First-principles data

(101)-oriented α-cristobalite SiO2 with a single-silanol surface concentration of 4.9 × 10¹⁴ cm⁻², Cl atom (in Cl3Zr; bonded to Zr; accepting an H bond from O; one of 3 alike) of the adsorbed product of the step O-SiMe3* + ZrCl4 → O-ZrCl3* + SiMe3Cl (earlier: SiMe3(NMe2) binds at O-H and loses NMe2 as HNMe2), θ = 0.61 nm⁻² | r2SCAN ΔSCF on r2SCAN+rVV10 geometries (remark: not checked against measurements; the product may have lower forms) | Cl 2p3/2 core-level shift with respect to Zr-bound Cl in gaseous ZrCl4 -1.25 eV | Cl 2p3/2 initial-state shift vs. Zr-bound Cl in ZrCl4(g) -0.61 eV | final-state relaxation contribution to the Cl 2p3/2 chemical shift from chlorine bonded to zirconium in the free ZrCl4 molecule -0.64 eV